Simulation summary

[HSE06 hybrid DFT] Ba2RuO2Se2 (010) surface [C2/m, no. 12], 8.0 Å film: calculated bandgap = 0.95 eV